Computed values

crystal & case & functional & remark & net growth per cycle (GPC) of W at 100 °C [atoms/nm²] & net growth per cycle (GPC) of W at 200 °C [atoms/nm²] & net growth per cycle (GPC) of W at 300 °C [atoms/nm²] & net growth per cycle (GPC) of W at 400 °C [atoms/nm²] \\
\hline
thermal ALD of W on W(110) from WF6, then Zn(C2H5)2 & doses: 10 Pa for 2 s then 100 Pa for 10 s, with 5 s purges & a mean-field microkinetic model on optB88-vdW//rev-vdW-DF2 (worse than guessing on published processes) & this model missed its lab check; no growth of W, with solid C favoured; that may be false, as this functional puts deposition too far uphill & 0.00 & 0.00 & 0.00 & 0.00 \\